DFT-LDA gives monoclinic HfO₂ (P21/c) alloyed with Ce at 3.12% of the metal sites (fully relaxed, single Hf₃₁CeO₆₄ SQS) (remark: not checked against measurements) an average high-frequency dielectric constant ε_∞ of 5.06. DFT-LDA gives polar orthorhombic (Pca21) ZrO₂ with 12.5% Ce on the cation sites, the dopants filling adjacent cation planes in turn, normal to the b axis (Zr₂₈Ce₄O₆₄ periodic cell, no epitaxial constraint, relaxed lattice) (remark: not checked against measurements) an average high-frequency dielectric constant ε_∞ of 5.80. DFT (PBEsol) predicts that tetragonal (P42/nmc) HfO₂ doped with 6.25 at.% Sn (cation basis) (polar-phase (111) in-plane lattice, ε_∥ = +2%, this phase in its lowest-energy epitaxial orientation, single quasirandom Hf₃₀Sn₂O₆₄ supercell) (remark: not checked against measurements; the tetragonal cell is distorted, and is tetragonal only on average) has an average high-frequency dielectric constant ε_∞ of 5.08. r2SCAN+rVV10 predicts that monoclinic (P21/c) ZrO₂ with Al on 6.25% and Gd on 6.25% of cation sites and compensating vacancies on 3.12% of O sites (fully relaxed, single Zr₂₈Al₂Gd₂O₆₂ SQS) (remark: not checked against measurements) has an average high-frequency dielectric constant ε_∞ of 4.71.